BH3 adsorbed on bare α-Al2O3(0001), coverage 0.73 per nm², intact; r²SCAN+rVV10 (remark: not checked against measurements; counts from the monomer, though the vapour can be largely dimers); adsorption energy (negative if bound): -1.96 eV
Zr(NEtMe)4 adsorbed on bare W(110), coverage 0.67 per nm², intact; rev-vdW-DF2 (remark: the same calculation in r2SCAN+rVV10 missed its lab check); adsorption energy (negative if bound): -3.49 eV
adsorbed CO on CoSi(100) (mixed Co/Si termination, 15.4 Si/nm² preadsorbed), 1.17 nm² cell; RPBE//rev-vdW-DF2 (remark: the same calculation in rev-vdW-DF2 missed its lab check on clean surfaces); adsorption energy (negative if bound): -0.53 eV; change in adsorption energy from the clean surface (positive if weaker): 1.19 eV
AlH3(NMe3) adsorbed on Ir(111), with a quarter layer of O in fcc hollows (2×2), coverage 0.98 per nm², intact; vdW-DF2 (remark: not checked against measurements; at best metastable, as a reacted form is lower in r2SCAN+rVV10); adsorption energy (negative if bound): -0.36 eV
EtSH adsorbed on β-Si3N4(0001) with 6.0 OH and 6.0 NH per nm², coverage 0.67 per nm², intact; rev-vdW-DF2//r²SCAN+rVV10 (remark: not checked against measurements; the surface is metastable, as it has a lower form); adsorption energy (negative if bound): -0.46 eV
hexafluorobutadiene adsorbed on hydroxylated monoclinic HfO2(-111), with 2.3 terminal OH, 2.3 bridging OH and 2.3 H2O per nm², coverage 0.76 per nm², intact; rev-vdW-DF2//r²SCAN+rVV10 (remark: not checked against measurements; at best metastable, as a reacted form is lower in r2SCAN+rVV10); adsorption energy (negative if bound): -0.49 eV
GeH4 adsorbed on a free monolayer of MoS2, with one top S in 16 missing, coverage 0.72 per nm², intact; r²SCAN+rVV10 (remark: not checked against measurements); adsorption energy (negative if bound): -0.22 eV
CH2NH adsorbed on Si-terminated hexagonal MoSi2(10-11); r²SCAN+rVV10//rev-vdW-DF2 (remark: the same calculation in rev-vdW-DF2 missed its lab check); adsorption energy (negative if bound): -2.38 eV; formation energy (against CH4(g), NH3(g) and H2(g)): 0.31 eV
BEt3 adsorbed on bare Cu(111), coverage 1.14 per nm², intact; rev-vdW-DF2 (remark: the same calculation in r2SCAN+rVV10 missed its lab check); adsorption energy (negative if bound): -0.67 eV
acetylacetone (enol) adsorbed on Si(110), with one H on each top Si atom, coverage 0.80 per nm², intact; ωB97M-V//r²SCAN+rVV10 (remark: not checked against measurements; at best metastable, as a reacted form is lower in r2SCAN+rVV10); adsorption energy (negative if bound): -0.48 eV
AlHI2 adsorbed on Mo(110); r²SCAN+rVV10//rev-vdW-DF2 (remark: the same calculation in rev-vdW-DF2 missed its lab check; a bond is so stretched that an adsorbate may be little more than its pieces; some starts fell apart, so it may be short-lived); adsorption energy (negative if bound): -4.58 eV; formation energy (against Al(s), HI(g) and H2(g)): -6.04 eV
MeCHO adsorbed on amorphous SiO2 with 4.1 Si-CH3 per nm², coverage 0.69 per nm², intact; HSE06-D3//r²SCAN+rVV10 (remark: not checked against measurements; one small patch, and a learned potential made the glass; at best metastable, as a reacted form is lower in r2SCAN+rVV10); adsorption energy (negative if bound): -0.53 eV
MeOH adsorbed on Ru(0001), with a quarter layer of O in hcp hollows (2×2), coverage 0.99 per nm², intact; rev-vdW-DF2 (remark: not checked against measurements); adsorption energy (negative if bound): -0.99 eV
H₂O adsorbed on bare 4H-SiC(112̄0), coverage 0.93 per nm², intact; HSE06-D3//r²SCAN+rVV10 (remark: the same calculation in r2SCAN+rVV10 missed its lab check; the search probably missed a loosely bound state; at best metastable, as a reacted form is lower in r2SCAN+rVV10); adsorption energy (negative if bound): 2.07 eV
EtOH adsorbed on bare InP(110), coverage 0.68 per nm², intact; ωB97M-V//r²SCAN+rVV10 (remark: the same calculation in r2SCAN+rVV10 missed its lab check); adsorption energy (negative if bound): -1.09 eV
HfCl₄ on the rutile TiO₂ (110) surface, bare, coverage 0.87 per nm², intact; RPA@PBEsol//r²SCAN+rVV10 (remark: not checked against measurements; depends on the slab's thickness; at best metastable, as a reacted form is lower in r2SCAN+rVV10); adsorption energy (negative if bound): -1.95 eV